We ran DFT-r2SCAN on a ZrNb2CrC4(11-20) slab [R3m, #160] (7.9 Å thick film) (remark: doubtful) and found that its magnetic moment is 0.0 μB per atom.
We ran r2SCAN+rVV10 on CoPdNi4 [P4mm, #99] and found that its magnetic moment is 0.9 μB per atom.
We ran N12 on a VNbO4(110) slab [C2/m, #12] (11.0 Å thick film) and found that its magnetic moment is 0.3 μB per atom.
We ran DFT (LDA) on CuAu-I-type MnNi and found that its magnetic moment is 2.1 μB per atom.
When an ordered FeGe0.5Si0.5(110) slab [P4/mmm, #123] (3.9 Å thick film) is calculated with DFT-PBEsol, the magnetic moment is 0.7 μB per atom.
We ran DFT-PBEsol on a slab model of the (001) surface of EuVO4 (europium vanadate) (roughly 11 Å in thickness, outermost O sites occupied by S) (remark: doubtful: the k-mesh, or the interpolation on it, may be too coarse) and found that its magnetic moment is 1.1 μB per atom.
We ran DFT-PBEsol on a Mn2TiS4(110) slab [C2/m, #12] (9.4 Å thick film) and found that its magnetic moment is 0.9 μB per atom.
When TaCrP [P-62m] is calculated with DFT-PBEsol, the magnetic moment is 0.1 μB per atom.
When a nanosheet of Zr2VTe6 [C2/m, #12] (1-layer-thick film) is calculated with HSE06+D3(BJ), the magnetic moment is 0.2 μB per atom.
We ran DFT-HSE06 on LiMnF4 [P21/c, #14] and found that its magnetic moment is 0.7 μB per atom.
When a slab model of the (101) surface of EuAgSeF (with a thickness of about 11 Å) is calculated with DFT-r2SCAN, the magnetic moment is 1.7 μB per atom.
When a BaIrSbO6(11-20) slab [P312, #149] (8.0 Å thick film) is calculated with GAM, the magnetic moment is 0.1 μB per atom.